DFT results

crystal, system, method, remark, result
the reaction Cu(CF3C(O)CC(CF3)O)(cod)* → Cu(cod)* + CF3C(O)CC(CF3)O* on Al/Cu-terminated η2-CuAl(001) (axes b < c < a), "cod: 1,5-cyclooctadiene", harmonic transition-state theory on r²SCAN+rVV10//rev-vdW-DF2, the same calculation in rev-vdW-DF2 missed its lab check on barriers, "decadic logarithm of the forward rate coefficient in s⁻¹ at 200 °C 10.7; decadic logarithm of the forward rate coefficient in s⁻¹ at 300 °C 11.1; decadic logarithm of the forward rate coefficient in s⁻¹ at 400 °C 11.3; log₁₀(k_−1/s⁻¹), reverse step, per site with θ = 1 for each reacting adsorbate, T = 300 °C 3.5"
the reaction SiH2Cl2* → SiH2Cl* + Cl* on Ni/Si-terminated NiSi(111) precovered with 2.6 PF3 per nm², 1.16 nm² cell, harmonic transition-state theory on RPBE//rev-vdW-DF2, "the saddle is mainly another motion than the bond's breaking; the reactant is unbound in this method, so this means little", decadic logarithm of the forward rate coefficient in s⁻¹ at 200 °C 3.1; decadic logarithm of the forward rate coefficient in s⁻¹ at 300 °C 4.7; decadic logarithm of the forward rate coefficient in s⁻¹ at 400 °C 5.8
the reaction AlI3* → AlI2* + I* on Al/Ni-terminated NiAl(110) precovered with 3.0 Me-amd per nm², "1.64 nm² cell, Me-amd: N,N'-dimethylacetamidinate", harmonic transition-state theory on optB88-vdW//rev-vdW-DF2, "the same calculation in rev-vdW-DF2 missed its lab check on clean surfaces' barriers; a pose with a barely broken bond is lower; an adsorbed state may be short-lived; it may split as it lands; no saddle, as the path falls straight to the products; may be too fast, as any rise to the separated fragments isn't counted", decadic logarithm of the forward rate coefficient in s⁻¹ at 200 °C 6.9; decadic logarithm of the forward rate coefficient in s⁻¹ at 300 °C 7.7; decadic logarithm of the forward rate coefficient in s⁻¹ at 400 °C 8.2
surface reaction CH2CHCH_ads → CHCHCH_ads + H_ads on single-crystal Ir(100), -, harmonic transition-state theory on r²SCAN+rVV10//rev-vdW-DF2, the same calculation in rev-vdW-DF2 missed its lab check on barriers, "decadic logarithm of the forward rate coefficient in s⁻¹ at 200 °C 13.0; decadic logarithm of the forward rate coefficient in s⁻¹ at 300 °C 13.0; decadic logarithm of the forward rate coefficient in s⁻¹ at 400 °C 13.0; log₁₀(k_−1/s⁻¹), reverse step, per site with θ = 1 for each reacting adsorbate, T = 300 °C 6.8"